Calculated properties

At the r²SCAN with HSE06 band edges level, W on Mg's site in Mg3WO6 (R-3) (in the growth that favours it most) (remark: further charges may be stable) shows a formation energy with Fermi level at valence band top (charge +3) of -8.79 eV, a formation energy with Fermi level at valence band top (charge +2) of -5.58 eV, a formation energy with Fermi level at valence band top (charge +1) of -1.86 eV, a formation energy with Fermi level at valence band top (charge 0) of 2.18 eV, a formation energy with Fermi level at valence band top (charge -1) of 6.74 eV and a formation energy with Fermi level at valence band top (charge -2) of 11.64 eV.
According to r²SCAN+U, K6FeF12 (R-3) has a theoretical least direct gap of 0.66 eV.
At the r²SCAN with HSE06 band edges level, antisite In on the Al sublattice in ordered In$_{0.5}$Al$_{0.5}$N (Pna2$_{1}$) (in equilibrium with the competing phases the host would decompose into) shows a formation energy with Fermi level in mid gap of 0.46 eV.
At the r²SCAN with HSE06 band edges level, W substituting for Bi in BiCa$_{2}$GaO$_{6}$ (P2$_{1}$/c) (in equilibrium with the competing phases the host would decompose into) (remark: further charges may be stable) shows a formation energy with Fermi level at valence band top (charge +1) of -1.82 eV and a formation energy with Fermi level at valence band top (charge 0) of 0.90 eV.
According to r²SCAN with HSE06 band edges, Zr3Si2 on Cd2SeTe(001) (remark: this method failed its lab check) has an electron barrier of -0.10 eV.
According to r²SCAN with HSE06 band edges, Ni substituting for Ba in rhombohedral BaO$_{3}$Ti (R3m) has a zero phonon line (hole capture at charge 0) of 2.01 eV.
According to r²SCAN with HSE06 band edges, Tm substituting for Mg in Ga$_{2}$MgN$_{4}$Si (I$\bar{4}$2m) (defect formation energy minimized over growth conditions) has a formation energy with Fermi level in mid gap of 0.53 eV.
According to r2SCAN, ordered LaGe$_{0.5}$Si$_{0.5}$ (C2/m) has a volume of 26.4 Å³ per atom.